DFT results

- silicon at the Σ7 (321)[-111] symmetric tilt grain boundary in body-centered cubic molybdenum, most stable site, solute coverage of 1 atom per 0.93 nm²: DFT (r2SCAN) shortest Si-Mo distance from the solute 2.50 Å, Bader charge of the Si solute -0.61 e, Voronoi volume of the Si solute 14.7 Å³
- Si at the Mo(110)/TaN(0001) coincidence interface with Ta-terminated WC-type TaN, most energetically favourable site, 1 impurity atom per 1.05 nm², cell matching 15:14, misorientation 0.4°, strain on TaN 1.4%/-0.7%: DFT (r2SCAN) (remark: an idealized interface, with no sites tried inside the TaN) shortest Si-Mo distance from the solute 2.64 Å, shortest Si-Ta distance from the solute 2.75 Å, Bader charge of the Si solute -0.66 e, Voronoi volume of the Si solute 16.0 Å³